First-principles data

| compound | functional | Hf–Cl bond distance (reacting bond, first reactant) [Å] | first-reactant Mayer bond order for the Hf–Cl bond that undergoes reaction | atomic charge of Hf in the first reactant from Hirshfeld population analysis [e] | hydrogen-hydrogen internuclear separation in the reacting bond of the second reactant [Å] | second-reactant H–H Mayer bond order for the bond that reacts |
|---|---|---|---|---|---|---|
| gas-phase reaction HfH3Cl + H2 → HfH4 + HCl | ωB97X-D3(BJ) | 2.32 | 1.15 | 0.72 | 0.76 | 1.00 |